When the reaction Ru(cymene)* → Ru* + cymene* on Ru(0001) (cymene: p-cymene) is calculated with optB88-vdW//rev-vdW-DF2 (remark: the same calculation in rev-vdW-DF2 missed its lab check; the saddle has no imaginary mode on a rigid slab), the intrinsic activation energy of the surface step, from the adsorbed reactant is 0.96 eV.